Compound & System & Method & Remark & Result \\
\hline
amorphous InGaZnO4 with a surface OH density of 6.9 nm⁻² & band of the O-H stretch of OH bonded to Ga (one mode per cell) at the reacting site before the step O-H* + WF6 → O-WF5* + HF, 1.2 nm² cell & PBEsol & such values missed their lab check in r2SCAN+rVV10; one small patch, and a learned potential made the glass & harmonic wavenumber 3717 cm-1 \\
(100) surface of Si0.5Ge0.5 in the 2×1 reconstruction with one H at each end of every dimer & etch step (*Ge)(*Si)(*SiH)Ge(OH) + H2O(g) + H2O(g) → (*Ge)(*SiH)Ge(OH)2 + *SiH + H2O(g) (H2O breaking the Ge-Si back bond, with a second H2O as the proton's relay), at the Ge that starts bonded to O at 1.81, Si at 2.40, Si at 2.48 and Ge at 2.45 Å, whose 2.40 Å bond breaks, 1.22 nm² cell & r2SCAN+rVV10 & one random arrangement of the alloy & lower bound on the transition state's imaginary frequency 1017 cm-1 \\